First-principles data

r²SCAN+rVV10 gives Ba3H2Si2O6 (P-3m1, #164) a density of 4.51 g/cm³, an energy above competing phases of 125 meV/atom and a cohesive energy of 5.51 eV/atom.

r²SCAN+rVV10 gives W3CsS7 (C2, #5) a density of 5.76 g/cm³, an energy above competing phases of 65 meV/atom and a cohesive energy of 5.27 eV/atom.

r²SCAN predicts that Ni4Fe5 (I4/mmm, #139) has a density of 8.37 g/cm³, an energy above competing phases of 43 meV/atom, a cohesive energy of 4.71 eV/atom and a states at Fermi level of 0.43 per eV per atom.

r²SCAN gives Cu2KRbTe2 (P2/m, #10) a density of 4.47 g/cm³, an energy above competing phases of 10 meV/atom and a cohesive energy of 3.02 eV/atom.